With r²SCAN, we obtain for the (110) surface plane of Y4ScRh5 (P4/mmm, No. 123) (Y4ScRh5 termination above Y4ScRh5) an outward shift δz of outer Y atoms with respect to mid-slab of 0.17 angstrom and an outward shift δz of outer Sc atoms with respect to mid-slab of -0.28 angstrom.
With r²SCAN, we obtain for the (001) surface plane of Y3Co (Pnma, No. 62) (Co termination above Y) an outward shift δz of outer Co atoms with respect to mid-slab of -1.23 angstrom.
With r²SCAN, we obtain for the (10-12) surface plane of BaPt2O6 (P-31m, No. 162) (half a plane of BaO2 termination above O) an outward shift δz of outer Ba atoms with respect to mid-slab of -0.52 angstrom.
With r²SCAN, we obtain for the (11-20) surface plane of BaPdWO6 (P312, No. 149) (O termination above O) an outward shift δz of outer O atoms with respect to mid-slab of -0.29 angstrom.